First-principles data

cubic In2O3 (space group Ia-3) in which H replaces 1.04% of the O atoms (4.8×10²⁰ cm⁻³), periodic array of neutral dopants, at the undoped r2SCAN lattice, no spin-orbit coupling by LAK on r²SCAN geometries (remark: the same calculation in HSE06 missed its lab check) → Burstein–Moss shift of the undoped host at the same electron concentration in the rigid-band approximation 0.821 eV, optical effective mass for the same electron doping modeled by a rigid Fermi-level shift in the undoped host 0.335 m₀, unscreened plasma energy Ep for an equal density of conduction electrons in the frozen band structure of the undoped crystal 1.40 eV
Ti-substituted ZnO (P63mc, Zn-site dopant fraction 1.39%, dopant density 5.9×10²⁰ cm⁻³), periodic array of neutral dopants, at the undoped r2SCAN lattice, no spin-orbit coupling by r²SCAN (remark: the same calculation in HSE06 missed its lab check) → Burstein–Moss shift of the undoped host at the same electron concentration in the rigid-band approximation 1.353 eV, optical effective mass for the same electron doping modeled by a rigid Fermi-level shift in the undoped host 0.470 m₀, unscreened plasma energy Ep for an equal density of conduction electrons in the frozen band structure of the undoped crystal 1.86 eV
C-doped GaSb (F-43m, 2.7×10²⁰ cm⁻³, 1.56% of Sb sites substituted), periodic array of neutral dopants, at the undoped r2SCAN+rVV10 lattice, no spin-orbit coupling by LAK on r²SCAN geometries (remark: the same calculation in HSE06 missed its lab check) → Burstein–Moss shift ΔEBM (undoped host, rigid bands, same hole concentration) 0.319 eV, rigid-band optical mass of the undoped host at the same hole density 0.310 m₀, unscreened plasma frequency ħω_p (rigid-band model of the undoped host, same hole density) 1.10 eV
wurtzite CdS (P63mc) with Al on 6.25% of the Cd sites (1.2×10²¹ cm⁻³), periodic array of neutral dopants, at the undoped r2SCAN+rVV10 lattice, no spin-orbit coupling by LAK on r²SCAN geometries (remark: the same calculation in HSE06 missed its lab check) → Burstein–Moss shift of the undoped host at the same electron concentration in the rigid-band approximation 1.521 eV, optical effective mass for the same electron doping modeled by a rigid Fermi-level shift in the undoped host 0.508 m₀, unscreened plasma energy Ep for an equal density of conduction electrons in the frozen band structure of the undoped crystal 1.84 eV
InGaZnO4 (R3m) with B on 25% of the Zn sites (3.1×10²¹ cm⁻³), crystal with Ga and Zn in separate layers, periodic array of neutral dopants, at the undoped r2SCAN lattice, site symmetry m, no spin-orbit coupling by TASK on r²SCAN geometries (remark: the same calculation in HSE06 missed its lab check; the host is distorted throughout the cell; another form is close in energy, and other methods may prefer it) → Burstein–Moss shift of the undoped host at the same electron concentration in the rigid-band approximation 1.906 eV, optical effective mass for the same electron doping modeled by a rigid Fermi-level shift in the undoped host 0.655 m₀, unscreened plasma energy Ep for an equal density of conduction electrons in the frozen band structure of the undoped crystal 2.54 eV
C-substituted InN (P63mc, In-site dopant fraction 2.78%, dopant density 8.9×10²⁰ cm⁻³), periodic array of neutral dopants, at the undoped r2SCAN lattice, site symmetry m, no spin-orbit coupling by r²SCAN (remark: the same calculation in HSE06 missed its lab check) → Burstein–Moss shift of the undoped host at the same electron concentration in the rigid-band approximation 1.741 eV, optical effective mass for the same electron doping modeled by a rigid Fermi-level shift in the undoped host 0.426 m₀, unscreened plasma energy Ep for an equal density of conduction electrons in the frozen band structure of the undoped crystal 1.70 eV
In2O3 (Ia-3) with Ti on 1.56% of the In sites (4.8×10²⁰ cm⁻³), periodic array of neutral dopants, site beside 6 O, at the undoped r2SCAN lattice, site symmetry 2, no spin-orbit coupling by LAK on r²SCAN geometries (remark: the same calculation in HSE06 missed its lab check; another form is close in energy, and other methods may prefer it) → Burstein–Moss shift of the undoped host at the same electron concentration in the rigid-band approximation 0.821 eV, optical effective mass for the same electron doping modeled by a rigid Fermi-level shift in the undoped host 0.335 m₀, unscreened plasma energy Ep for an equal density of conduction electrons in the frozen band structure of the undoped crystal 1.40 eV